DFT results

Task: estimate the PBEsol result for the (001) surface plane of rocksalt zirconium(III) nitride in Fm-3m (film 6.8 angstroms in thickness).
Answer: surface energy 1.62 J/m²

Task: estimate the HSE06 result for a sheet of ScGe2SbSe5 in P3m1 (1 layer) (remark: doubtful).
Answer: electron affinity 4.07 eV

Q: What does PBEsol give for the (10-10) surface plane of AuCdSn2 in P-3m1 (film 15.6 angstroms in thickness)?
A: The mean distance to the nearest neighbour is 2.794 Å, the distance between the film's outermost nuclei is 13.86 Å and the shortest distance between two atoms is 2.771 Å.

Q: What does LDA give for the (010) surface plane of CrWB2 in Amm2 (film 6.1 angstroms in thickness) (remark: doubtful)?
A: The work function is 5.01 eV.

Task: estimate the PBEsol result for the (101) surface of CoNiSi4 in P4/mmm (9.2 Å film).
Answer: work function 5.07 eV

Task: estimate the HSE06@PBE result for MgGa2GeN4 in I-4.
Answer: calculated widest gap near the Fermi level 3.265 eV and calculated gap between filled and empty levels 3.265 eV

Q: What does r²SCAN give for the (110) surface of NbW2CrP2 in P4mm (9.0 Å film) (remark: doubtful)?
A: The work function is 4.71 eV.

Q: What does r²SCAN give for the (11-20) surface plane of CuPt-ordered InAs0.5Sb0.5 in R3m (film 4.5 angstroms in thickness)?
A: The surface energy is 0.39 J/m².

Q: What does PBEsol give for a neutral S vacancy (V_S) in a sheet of niobium(IV) sulfide (36-atom cell, S-rich growth conditions)?
A: The formation energy is 1.87 eV.

Q: What does r2SCAN+D3(BJ) give for t-tellurium?
A: The calculated gap between filled and empty levels is 0.131 eV.

Task: estimate the BLYP result for the (10-10) surface plane of CoAg in R-3m (film 3.9 angstroms in thickness).
Answer: work function 4.14 eV

Q: What does MACE-MPA-0 (machine-learned potential) give for a neutral O vacancy (V_O) in hafnium(IV) silicate in I-4m2 (biaxially strained by +1% in the (001) plane (ordered-cell indices), supercell of 24 atoms, chemical potentials of the pure elements)?
A: The formation energy is 5.74 eV.

Task: estimate the r2SCAN+rVV10 result for Mg2PCl in P-6m2.
Answer: calculated smallest direct gap 1.635 eV

Q: What does r²SCAN give for a neutral P vacancy (site 5 of 7) in InAl6P7 in Cm (42-atom cell, from the pure elements) (remark: doubtful: it includes the strain energy of another functional's geometry)?
A: The formation energy is 4.77 eV.

Task: estimate the r²SCAN result for the (10-10) surface plane of Au2CuSn3 in P-3m1 (film 3.7 angstroms in thickness) (remark: doubtful).
Answer: density of states within about 0.2 eV of the Fermi level 0.560 states/eV per atom

Q: What does PBEsol give for Au on the Fe site (Au_Fe) (next to 4 Co, 4 Fe and 4 Ni) in Fe5Co2PtNi2 in P4mm (x_Au = 20%)?
A: The density of states within about 0.4 eV of the Fermi level is 0.941 states/eV per atom, the spin polarisation near the Fermi level is -52.66 %, the net spin moment of the cell is 15.72 μB and the largest spin moment on one atom is 2.772 μB.

Q: What does PBE+D3(BJ) give for a neutral Se vacancy (V_Se) (site 1 of 7) in TiPt3SSe7 in Pm (24-atom simulation cell, with respect to the elemental phases)?
A: The formation energy is 1.85 eV.

Task: estimate the PBE result for the (100) surface plane of MnP-type tungsten monophosphide (film 5.8 angstroms in thickness).
Answer: density of states within about 0.2 eV of the Fermi level 0.547 states/eV per atom

Task: estimate the PBEsol result for antifluorite dipotassium hexachloroplatinate (remark: doubtful: it includes the strain energy of another functional's geometry).
Answer: formation energy -1.27 eV per atom
Measurements on it find a formation enthalpy of -1252 kJ/mol, or -1.442 eV/atom (cubic).

Q: What does PBEsol give for the (11-20) surface of YScO3 in P3m1 (5.3 Å film)?
A: The electron affinity is 1.53 eV.

Task: estimate the MACE-MPA-0 (machine-learned potential) result for the (100) surface of bct Sn in I4/mmm (10.9 Å film) (remark: doubtful).
Answer: surface energy 0.32 J/m²
In experiments on Sn (I41/amd), the mean surface energy is 0.68 J/m² (polycrystal).

Q: What does PBE+D3 give for a neutral In-on-Al antisite in In2GaAlO6 in R3 (40-atom cell, from the pure elements) (remark: doubtful: it includes the strain energy of another functional's geometry)?
A: The formation energy is 4.50 eV.

Q: What does r²SCAN give for Zr3NbMoWN6 in Cm?
A: The volume is 11.5 Å³ per atom.

Task: estimate the LDA result for Ti on the Hf site (Ti_Hf) in a sheet of HfPtSe2Te2 (1 of 6 replaced) (remark: doubtful).
Answer: density of states within about 0.4 eV of the Fermi level 0.263 states/eV per atom